First-principles data

1. hexagonal AlNi₃Ta₂ (space group No. 194): HSE06 hybrid DFT (remark: doubtful: it includes the strain energy of another functional's geometry) heat of formation -0.29 eV per atom
2. tetragonal MoW₄Ta₃ (space group No. 123): EAM (force field) bulk modulus 253 GPa
3. Sn₄HfSSe₉, two-dimensional structure: optB86b-vdW (remark: doubtful) ionization potential (IP) 5.99 eV
4. cubic Ni₆Y₂B (space group No. 225), (111) surface plane, 17.8 Å thick film: r²SCAN+rVV10 vacuum work function 3.85 eV
5. orthorhombic Ni₃La₃Ge₂ (space group No. 63): r2SCAN meta-GGA computed band gap 0.00 eV
6. Ba3MgTa2O9 (space group P-3m1): r2SCAN meta-GGA unit-cell parameter a 5.781 Å, c-axis length 7.103 Å [experiment: a = 5.773, c = 7.094 Å (hexagonal perovskite, B-site ordered, ceramic, powder XRD)]
7. monoclinic Ga₃TeSeS (space group No. 8), two-dimensional structure, 2 layers thick: rVV10 (remark: doubtful) electron affinity 4.24 eV
8. rhombohedral Hf₃C₂ (space group No. 166), (112̄0) surface plane, 6.5 Å thick film: HISS D(E) averaged from about 0.2 eV below to about 0.2 eV above EF 0.370 states/eV per atom
9. rhombohedral InZnPd₄Sc₂ (space group No. 166), (101̄0) surface plane, 5.2 Å thick film: HSE06 hybrid DFT D(E) averaged from about 0.2 eV below to about 0.2 eV above EF 0.355 states/eV per atom
10. cubic Au₄ZrLi (space group No. 216): r2SCAN meta-GGA V/N 18.8 Å³/atom
11. tetragonal Zn₄SrGe₃ (space group No. 123): r2SCAN meta-GGA unit-cell parameter a 4.416 Å, c-axis length 7.894 Å
12. monoclinic PbAg₂Br₄ (space group No. 12), (110) surface plane, 12.7 Å thick film: GGA-PBEsol computed band gap 2.25 eV
13. InGa3As3Sb (space group Amm2), neutral Ga vacancy (next to 2 As and 2 Sb), 32-atom cell, from the pure elements: GAM (remark: doubtful: it includes the strain energy of another functional's geometry) ΔEf 1.77 eV
14. Hf2Zr2O (space group P4/mmm), neutral Hf vacancy (12-fold site), 40-atom cell: rev-vdW-DF2 D(E) averaged from about 0.4 eV below to about 0.4 eV above EF 0.843 states/eV per atom
15. monoclinic ZnCdMg₂Se₄ (space group No. 8): r2SCAN meta-GGA V/N 26.0 Å³/atom
16. monoclinic HfSbTe₄ (space group No. 12), two-dimensional structure, 2 layers thick: vdW-DF3-opt2 computed band gap 0.00 eV